Simulation summary

Task: estimate the HSE06 result for Pt_i in bixbyite Dy2O3 (remark: a further charge may be stable; a lower state may be missing; this method missed its lab check).
Answer: most positive stable charge 4 e and minimum stable charge q_min -2 e

Task: estimate the HSE06 result for Fe_i in luzonite Ga0.75Al0.25As (an ordered alloy) (remark: a lower state may be missing; a charge may not be stable; this method missed its lab check).
Answer: most positive stable charge 2 e

Task: estimate the DD-RSH-CAM result for Zr_Bi in rhombohedral Bi2Te3 (remark: a further charge may be stable; this method missed its lab check).
Answer: most positive stable charge 1 e and minimum stable charge q_min 0.00 e

Task: estimate the r2SCAN with HSE06 band edges result for Cu_Al in ordered In0.25Al0.75As in P-43m (an ordered alloy) (remark: this method missed its lab check).
Answer: most positive stable charge 0.00 e and minimum stable charge q_min -2 e

Task: estimate the r2SCAN with HSE06 band edges result for Mn_i in orthorhombic ZrPbO3 (remark: a lower state may be missing; a further charge may be stable).
Answer: most positive stable charge 4 e

Q: What does r2SCAN with HSE06 band edges give for interstitial Ar in BN in F-43m (remark: the carriers may be the host's own; a lower state may be missing; a further charge may be stable)?
A: The most positive stable charge is 2 e and the minimum stable charge q_min is -2 e.

Q: What does HSE06 give for Co_Zn in zinc-blende ZnS (remark: this method missed its lab check)?
A: The most positive stable charge is 0.00 e and the minimum stable charge q_min is -1 e.

Q: What does DD-RSH-CAM give for Pd_Pb in galena (PbS) in Fm-3m (remark: a further charge may be stable; this method missed its lab check)?
A: The most positive stable charge is 0.00 e and the minimum stable charge q_min is -2 e.

Q: What does HSE06 give for a substitutional vanadium impurity at the aluminum site in zinc-blende AlSb (remark: this method missed its lab check)?
A: The most positive stable charge is 0.00 e and the minimum stable charge q_min is -1 e.

Task: estimate the HSE06 result for interstitial Cr in InAl3P4 in P-43m (an ordered alloy) (remark: a lower state may be missing; a charge may not be stable; this method missed its lab check).
Answer: most positive stable charge 2 e

Q: What does HSE06 give for In_Hf in ordered Hf0.5Zr0.5O2 in P-1 (an ordered alloy) (remark: a charge may not be stable; a further charge may be stable; not checked against measurements)?
A: The most positive stable charge is 1 e.

Q: What does r2SCAN with HSE06 band edges give for Re_Mg in ordered Mg0.125Zn0.875Se in F-43m (an ordered alloy) (remark: a further charge may be stable; a charge may not be stable)?
A: The most positive stable charge is 3 e.

Task: estimate the r2SCAN+rVV10 with HSE06 band edges result for Ag_Sb in orthorhombic Sb2Se3 (on the 4c site with 6 Se neighbours at a mean 2.95 Å).
Answer: most positive stable charge 1 e

Task: estimate the HSE06 result for Ag_i in ordered ZnSe0.25S0.75 in P-43m (an ordered alloy) (remark: a lower state may be missing; a further charge may be stable; a charge may not be stable; this method missed its lab check).
Answer: most positive stable charge 1 e and minimum stable charge q_min -1 e

Task: estimate the r2SCAN+rVV10 with HSE06 band edges result for Bi on Al's site in Al4Sb3As in P-43m (an ordered alloy) (remark: a charge may not be stable).
Answer: most positive stable charge 2 e

Task: estimate the HSE06 result for Ni_As in alpha-As2Se3 (on the 4e site with 3 Se neighbours at a mean 2.42 Å) (remark: this method missed its lab check).
Answer: most positive stable charge 1 e and minimum stable charge q_min -1 e